omega-phase titanium, ε_[1-100] = +2.4%, uniaxial / r²SCAN (remark: doubtful: the average over energy may be far from the value at the Fermi level itself, and can even change the other way) / electronic DOS in a window of about ±0.2 eV centered on the Fermi energy 0.843 states/eV per atom
TaZrCN in #186, in the TaNbCN lattice / AM05 / electronic DOS in a window of about ±0.2 eV centered on the Fermi energy 0.243 states/eV per atom
TiTaAl2 in Cmmm / MS1 / electronic DOS in a window of about ±0.2 eV centered on the Fermi energy 0.578 states/eV per atom / average band velocity magnitude at EF 4.562 10⁵ m/s
Ti2MoAl2 in #12 / MS0 / electronic DOS in a window of about ±0.2 eV centered on the Fermi energy 0.661 states/eV per atom
NiAgIn in #74 / GGA-PBEsol / electronic DOS in a window of about ±0.2 eV centered on the Fermi energy 0.458 states/eV per atom / GH 43.79 GPa / Hill-averaged Young's modulus 115.0 GPa / orientationally averaged unscreened plasma frequency 3.378 eV / direction-averaged ρλ 20.91 10⁻¹⁶ Ω m² / Voigt-Reuss-Hill Poisson ratio ν_VRH 0.314
VWPt2 in #65 / HISS+SOC / electronic DOS in a window of about ±0.2 eV centered on the Fermi energy 0.422 states/eV per atom / average band velocity magnitude at EF 5.063 10⁵ m/s
MoV2N in #12 / HISS / electronic DOS in a window of about ±0.2 eV centered on the Fermi energy 0.452 states/eV per atom / average band velocity magnitude at EF 5.611 10⁵ m/s
VP in Cmcm / r²SCAN / electronic DOS in a window of about ±0.2 eV centered on the Fermi energy 0.646 states/eV per atom / average band velocity magnitude at EF 2.915 10⁵ m/s
CoPdAs in F-43m / GGA-PBEsol / electronic DOS in a window of about ±0.2 eV centered on the Fermi energy 0.816 states/eV per atom / average band velocity magnitude at EF 3.089 10⁵ m/s / GH 17.56 GPa / Hill-averaged Young's modulus 51.00 GPa / C11 180.9 GPa / C12 175.2 GPa
Ba2AgAuAs2 in #187 / PBEsol+D3(BJ) / electronic DOS in a window of about ±0.2 eV centered on the Fermi energy 0.049 states/eV per atom
SrRhO3 in #74 / AM05 / electronic DOS in a window of about ±0.2 eV centered on the Fermi energy 0.783 states/eV per atom / spin polarization near the Fermi level -26.23 % / maximum site-projected spin moment 0.464 Bohr magnetons
MgHfCoGa in F-43m, on the lattice of MgHfRhGa / PBEsol+SOC / electronic DOS in a window of about ±0.2 eV centered on the Fermi energy 0.613 states/eV per atom / maximum site-projected spin moment 0.579 Bohr magnetons / magnitude of the largest atomic orbital magnetic moment 0.049 Bohr magnetons